Calculated properties

[r2SCAN+SOC] Ba3NSn (Pm-3m, #221), neutral interstitial tin, 40-atom cell: DOS near E_F (about ±0.4 eV) = 0.779 states/eV per atom
[DFT (r2SCAN)] GaMgY3Zn (Cm, #8): aggregate shear-wave velocity V_S = 2.677 km s⁻¹, θ_D^el = 307.1 K